Task: estimate the B3LYP+SOC result for monoclinic SrN3Cl (space group No. 11).
Answer: bulk modulus B 39 GPa

Q: What does PET-OMat-S (machine-learned potential) give for trigonal AuCuCoSn (space group No. 156)?
A: The bulk modulus B is 98 GPa.

Task: estimate the DFT-PBEsol result for Mg2CuAu4 (space group I4/mmm).
Answer: bulk modulus B 113 GPa

Task: estimate the DFT-PBEsol result for monoclinic Hg3Zn3SeS3Te2 (space group No. 8).
Answer: bulk modulus B 56 GPa

Q: What does DFT-PBEsol give for Ti4CuAl5 (space group P-6m2)?
A: The bulk modulus B is 114 GPa.

Q: What does PET-OMAD-S+D3(BJ) (machine-learned potential) give for trigonal CsYCdBr6 (space group No. 149) (remark: doubtful: it relaxed to a cell whose proportions differ from the given one's by over 8%)?
A: The bulk modulus B is 15 GPa.

Q: What does hybrid DFT (HSE06) give for triclinic RbSbCl3F (space group No. 1)?
A: The bulk modulus B is 8 GPa.

Task: estimate the DFT-PBEsol result for monoclinic Sr2AgAuPSb (space group No. 8).
Answer: bulk modulus B 58 GPa

Q: What does DFT-PBEsol give for monoclinic K2TiF4Cl2 (space group No. 12)?
A: The bulk modulus B is 19 GPa.

Q: What does DFT-PBEsol give for tetragonal Y2MoO6 (space group No. 121)?
A: The bulk modulus B is 132 GPa.

Q: What does SevenNet-0 (machine-learned potential) give for hexagonal Ta2NbB6 (space group No. 191)?
A: The bulk modulus B is 299 GPa.

Q: What does PET-OMat-S (machine-learned potential) give for tetragonal Sc4Ti4SiGe3 (space group No. 107)?
A: The bulk modulus B is 95 GPa.

Q: What does DFT-PBEsol give for monoclinic Al3SeS (space group No. 10)?
A: The bulk modulus B is 43 GPa.

Task: estimate the DFT-PBEsol result for AuP2 (space group P21/c).
Answer: bulk modulus B 63 GPa

Task: estimate the BEEF-vdW result for monoclinic K2CaHfS4 (space group No. 10).
Answer: bulk modulus B 43 GPa

Q: What does DFT-PBEsol give for orthorhombic K2InGaH4 (space group No. 38)?
A: The bulk modulus B is 18 GPa.

Task: estimate the hybrid DFT (HSE06) result for CdHfZn (space group I4mm).
Answer: bulk modulus B 87 GPa

Q: What does PET-OMAD-S (machine-learned potential) give for monoclinic BaSrMg4As4 (space group No. 12)?
A: The bulk modulus B is 47 GPa.

Q: What does DFT-PBEsol give for RuAl7 (space group Fmmm)?
A: The bulk modulus B is 117 GPa.

Q: What does PET-OMat-S (machine-learned potential) give for tetragonal Zr2NiIn (space group No. 123)?
A: The bulk modulus B is 104 GPa.

Task: estimate the rVV10 result for rhombohedral LaFClI (space group No. 160).
Answer: bulk modulus B 31 GPa

Q: What does SevenNet-0 (machine-learned potential) give for rhombohedral Ag8TeF6 (space group No. 148)?
A: The bulk modulus B is 55 GPa.

Task: estimate the DFT-PBEsol result for rhombohedral Ag2GeCdCl6 (space group No. 146).
Answer: bulk modulus B 49 GPa

Task: estimate the DFT (r2SCAN) result for monoclinic Gd2Co2Si3Ge3 (space group No. 5).
Answer: bulk modulus B 117 GPa

Task: estimate the DFT-PBEsol result for K2RbNbO4 (space group I-4).
Answer: bulk modulus B 33 GPa

Q: What does DFT-PBEsol give for CaNi2PdZn2 (space group P-3m1)?
A: The bulk modulus B is 87 GPa.

Task: estimate the PET-OMAD-S (machine-learned potential) result for tetragonal LuSi2TaO8 (space group No. 119).
Answer: bulk modulus B 217 GPa

Q: What does HSE06+D3(BJ) give for hexagonal WTaS2Se2 (space group No. 187)?
A: The bulk modulus B is 71 GPa.

Task: estimate the DFT-PBEsol result for monoclinic CsNaGe2F6 (space group No. 6).
Answer: bulk modulus B 8 GPa

Task: estimate the PET-OMat-S (machine-learned potential) result for trigonal TaTiSiC3 (space group No. 156).
Answer: bulk modulus B 173 GPa

Task: estimate the PET-OMAD-S (machine-learned potential) result for orthorhombic In5NP3As (space group No. 44).
Answer: bulk modulus B 72 GPa

Q: What does DFT-PBEsol give for monoclinic ZnGa2Se3S (space group No. 8)?
A: The bulk modulus B is 46 GPa.